Simulation summary

Task: estimate the harmonic transition-state theory on r²SCAN+rVV10//rev-vdW-DF2 result for the reaction AlH3(N(CH3)3)* → AlH2(N(CH3)3)* + H* on Al-terminated θ-CuAl2(001) precovered with 15.7 Al per nm² (1.46 nm² of surface per periodic cell) (remark: the same calculation in rev-vdW-DF2 missed its lab check on clean surfaces' barriers; may be too fast, as any rise to the separated fragments isn't counted).
Answer: log10 of the forward rate constant in s⁻¹ (200 °C) 11.8, log10 of the forward rate constant in s⁻¹ (300 °C) 12.0, log10 of the forward rate constant in s⁻¹ (400 °C) 12.1 and log10 of the reaction probability per collision from the gas (300 °C) 0.0

Q: What does rev-vdW-DF2 give for an adlayer of TiCp on Si-terminated C49-TiSi2(021) (axes a < c < b) (1.9 nm² cell) (remark: not checked against measurements; a forced packing, past saturation; the program warned about an electronic state)?
A: The mean formation energy per adsorbate (4.7 per nm², against Ti(s), CH4(g) and H2(g)) is 4.20 eV.

Q: What does RPBE//rev-vdW-DF2 give for the surface step NH2* + O* → NH* + OH* on the (211) face of iridium (remark: not checked against measurements)?
A: The reaction energy (each species adsorbed separately) is 0.41 eV.

Q: What does transition-state theory on optB88-vdW//r²SCAN+rVV10 give for the reaction [CH2O3S]H* + RuO4 → [CH2O3S]ORuO2(OH)* at a full inhibitor layer of methanesulfonic acid (bound by MeSO3H + OH* → CH3SO3* + H2O; 3.4 per nm²), less one molecule per cell, on amorphous SiO2 with 4.1 OH/nm² (10 Pa gas pressure, 1.45 nm² cell) (remark: not checked against measurements; an unconfirmed saddle; one patch of a glass that a learned potential made; the slab has a lower form; with estimated vibrations)?
A: The log10 of the net rate per site in s⁻¹, ignoring competing reactions (150 °C) is -9.9, the log10 of the net rate per site in s⁻¹, ignoring competing reactions (250 °C) is -8.0 and the log10 of the net rate per site in s⁻¹, ignoring competing reactions (350 °C) is -7.4.

Task: estimate the HSE06 (relaxed in HSE06) result for oxygen vacancy (V_O) in amorphous indium gallium zinc oxide with In:Ga:Zn = 1:3:2 (per-site values, averaged) (remark: a learned potential made the glass; probably too shallow; leaves out levels buried in the valence band, so may be too shallow).
Answer: filled Kohn-Sham defect level relative to the conduction band minimum (charge 0) -1.89 eV

Task: estimate the PBEsol result for the band of the antisymmetric Si-Cl stretch of Cl bonded to Si (2 modes per cell) at the reacting site after the step SiCl2(g) + Cl* → SiCl3* (at a surface Si atom) on chlorine-terminated Si(001) 2×1 surface (cell covering 2.4 square nanometres) (remark: the product may have lower forms).
Answer: harmonic wavenumber (intensity-weighted mean) 579 cm-1

Q: What does HSE06 give for B in an interstitial position in YAG (YAG) (Ia-3d, no. 230) (remark: a lower state may be missing; a charge may not be stable; the host's gap may be too narrow; this method missed its lab check)?
A: The transition level above valence band (+1/0) is 5.39 eV, the transition level below conduction band (+1/0) is 0.90 eV, the transition level above valence band (0/-1) is 5.61 eV and the transition level below conduction band (0/-1) is 0.68 eV.

Task: estimate the scalar-relativistic r²SCAN result for an isolated neutral C–La atom pair (lowest-energy electronic solution found, interaction potential in units of the bare nucleus–nucleus Coulomb energy) (remark: not checked against measurements).
Answer: screening function (0.15 Å apart) 0.335, screening function (0.2 Å apart) 0.256, screening function (0.25 Å apart) 0.197, screening function (0.3 Å apart) 0.156, screening function (0.35 Å apart) 0.126 and screening function (0.4 Å apart) 0.104

Q: What does ωB97M-V//ωB97X-D3(BJ) give for the gas-phase dissociative electron attachment e⁻ + MeNO2 → NO2⁻ + CH3 (parent molecule: nitromethane) (remark: not checked against measurements)?
A: The thermochemical threshold energy at 0 K is 0.31 eV.

Q: What does LAK on r²SCAN geometries give for an O atom (neighbours Ga at 1.89 Å (which has 4 O), Zn at 2.06 Å (4 O), In at 2.11 Å (5 O), In at 2.54 Å (6 O); 3.25 Å from the defect) at interstitial H (charge -1; as H on metal; nearest metals Zn at 1.5 Å, Ga at 2.1 Å, In at 3.3 Å, Zn at 3.4 Å and Ga at 3.5 Å) in amorphous In-Ga-Zn oxide (In:Ga:Zn = 1:2:1) (remark: such values missed their lab check; a learned potential made the glass; usually not the lowest form at this charge; includes a lasting rearrangement of the glass)?
A: The quadrupole coupling C_Q of ¹⁷O is 3.05 MHz and the field-gradient asymmetry η is 0.56.

Task: estimate the rev-vdW-DF2//r²SCAN+rVV10 result for the reaction O-H* + HfCp(NMe2)3 → O-Hf(C5H5)(NMe2)2* + HNMe2 (HfCp(NMe2)3 = (cyclopentadienyl)tris(dimethylamido)hafnium) at a full inhibitor layer of butyl(dimethylamino)dimethylsilane (bound by SiMe2(nBu)(NMe2) + H* → SiC6H15* + C2H7N; 2.5 per nm²), less one molecule per cell, on amorphous HfO2 with 6.7 OH/nm² (cell footprint 1.19 nm²) (remark: not checked against measurements; one patch of a glass that a learned potential made).
Answer: transition-state energy (relative to the separated reactants) 0.24 eV, activation barrier (from the adsorbed state) 1.09 eV, shift of the transition-state energy by the inhibitor (inhibited less uninhibited surface, each at its best site) 1.64 eV, reaction energy (from the separated reactants to the adsorbed products) -0.51 eV and reaction energy (from the separated reactants to the separated products) -0.72 eV

Task: estimate the r²SCAN+rVV10 with PBEsol's Born charges and ε∞ result for rutile TiO2 with 2 Sc for Ti and 1 O vacancy in 8 formula units (lowest arrangement found, (001) film at 0% biaxial strain, space group Imm2, the ideal rutile cell's axes a ≤ b, single domain at 0 K and fixed strain) (remark: this method missed its lab check; undoped rutile TiO2 comes out much too soft).
Answer: mean static permittivity 38.0, static permittivity normal to the film 39.3, static permittivity along a 37.4, static permittivity along b 37.4 and static permittivity along c 39.3